1. FeCoB₂ (#38): DFT (PBEsol) density of states within about 0.4 eV of the Fermi level 0.754 states/eV per atom, spin polarisation near the Fermi level -15.92 %, shear modulus (Hill average) 143.3 GPa, Young's modulus (Hill average) 373.1 GPa, largest spin moment on one atom 0.785 μB, energy of mixing from FeB and CoB in the Cmcm structure 6.570 meV/atom
2. VMoO₅ (#85), antimony-for-molybdenum substitution, substituted fraction x = 1/4: hybrid DFT (HSE06) density of states within about 0.4 eV of the Fermi level 0.138 states/eV per atom, spin polarisation near the Fermi level 100 %, net spin moment of the cell 3 μB, largest spin moment on one atom 0.572 μB
3. Y₂Au₃Ge (#25): DFT (PBEsol) density of states within about 0.4 eV of the Fermi level 0.482 states/eV per atom
4. Y4SiSbTe2 (P2/m): r²SCAN+D3(BJ) density of states within about 0.4 eV of the Fermi level 0.277 states/eV per atom
5. CaMn₄Al₈ (#139): rMS-RPBEl (remark: not the ground state; doubtful) density of states within about 0.4 eV of the Fermi level 0.661 states/eV per atom
6. Ta₈W (#139), neutral hydrogen in an interstitial position, 27-site supercell: DFT (PBEsol) density of states within about 0.4 eV of the Fermi level 1.092 states/eV per atom
7. diamond-cubic Ge (Fd-3m), Li substituting for Ge, 3.12% Li: DFT (PBEsol) density of states within about 0.4 eV of the Fermi level 0.203 states/eV per atom
8. Pd₁₂CuSb₃ (#123), neutral vacant antimony site (site 1 of 2), 32-site supercell: r²SCAN+SOC density of states within about 0.4 eV of the Fermi level 0.735 states/eV per atom